LaYCo6Sn4 in P6/mmm, no. 191; BLYP; mean atomic volume: 19 Å³ per atom